DFT results

Q: What does r²SCAN give for hydrogen at an interstitial site (H$_{i}$) in DyHfGa$_{6}$ intermetallic (Fm$\bar{3}$m, no. 225) (remark: 4f moments left out)?
A: The binding energy of a single interstitial H atom is -0.88 eV, the lattice volume expansion due to a single hydrogen interstitial is 5.1 Å^3 and the difference in total cell magnetic moment (with minus without one interstitial H atom) is 0.00 Bohr magnetons.

Task: estimate the r²SCAN result for hydrogen at an interstitial site (H$_{i}$) in Gd$_{3}$Pt$_{4}$ intermetallic (R$\bar{3}$, no. 148).
Answer: binding energy of a single interstitial H atom 0.03 eV, lattice volume expansion due to a single hydrogen interstitial 3.7 Å^3 and difference in total cell magnetic moment (with minus without one interstitial H atom) 0.28 Bohr magnetons

Task: estimate the r²SCAN result for a H interstitial defect (H_i) in DyNi2B2 (C2/c, no. 15) (remark: 4f moments left out).
Answer: binding energy of a single interstitial H atom -0.20 eV, lattice volume expansion due to a single hydrogen interstitial 2.0 Å^3 and difference in total cell magnetic moment (with minus without one interstitial H atom) 0.00 Bohr magnetons

Task: estimate the r²SCAN result for hydrogen at an interstitial site (H$_{i}$) in CaPd$_{7}$Sb (calcium palladium antimonide) (P4/mmm, no. 123).
Answer: binding energy of a single interstitial H atom 0.57 eV, lattice volume expansion due to a single hydrogen interstitial 1.8 Å^3 and difference in total cell magnetic moment (with minus without one interstitial H atom) 0.00 Bohr magnetons

Q: What does r²SCAN give for hydrogen at an interstitial site (H$_{i}$) in LaNi$_{4}$Al intermetallic (Cmmm, no. 65)?
A: The binding energy of a single interstitial H atom is 0.26 eV, the lattice volume expansion due to a single hydrogen interstitial is 3.4 Å^3 and the difference in total cell magnetic moment (with minus without one interstitial H atom) is 0.00 Bohr magnetons.

Q: What does r²SCAN give for hydrogen at an interstitial site (H$_{i}$) in Ca$_{5}$Pd$_{2}$Bi intermetallic (I4/mcm, no. 140)?
A: The binding energy of a single interstitial H atom is 0.97 eV, the lattice volume expansion due to a single hydrogen interstitial is -5.1 Å^3 and the difference in total cell magnetic moment (with minus without one interstitial H atom) is 0.00 Bohr magnetons.

Task: estimate the BEEF-vdW result for hydrogen at an interstitial site (H$_{i}$) in SrPrAl$_{4}$ intermetallic (F$\bar{4}$3m, no. 216) (remark: 4f moments left out).
Answer: binding energy of a single interstitial H atom -0.21 eV, lattice volume expansion due to a single hydrogen interstitial 3.7 Å^3 and difference in total cell magnetic moment (with minus without one interstitial H atom) 0.00 Bohr magnetons

Q: What does r²SCAN give for hydrogen at an interstitial site (H$_{i}$) in TmPdIn intermetallic (P$\bar{6}$2m, no. 189) (remark: 4f moments left out)?
A: The binding energy of a single interstitial H atom is 0.38 eV, the lattice volume expansion due to a single hydrogen interstitial is 3.9 Å^3 and the difference in total cell magnetic moment (with minus without one interstitial H atom) is 0.00 Bohr magnetons.

Q: What does r²SCAN give for interstitial H in Pd9B (P-31m)?
A: The binding energy of a single interstitial H atom is 0.31 eV and the lattice volume expansion due to a single hydrogen interstitial is 3.7 Å^3.

Q: What does r²SCAN give for hydrogen at an interstitial site (H$_{i}$) in Y$_{2}$Ni$_{2}$In intermetallic (Cmmm, no. 65)?
A: The binding energy of a single interstitial H atom is 0.42 eV, the lattice volume expansion due to a single hydrogen interstitial is 2.3 Å^3 and the difference in total cell magnetic moment (with minus without one interstitial H atom) is 0.00 Bohr magnetons.

Q: What does r²SCAN give for hydrogen at an interstitial site (H$_{i}$) in Sc$_{3}$NiGa intermetallic (C2/m, no. 12)?
A: The binding energy of a single interstitial H atom is 1.03 eV, the lattice volume expansion due to a single hydrogen interstitial is 1.5 Å^3 and the difference in total cell magnetic moment (with minus without one interstitial H atom) is -0.91 Bohr magnetons.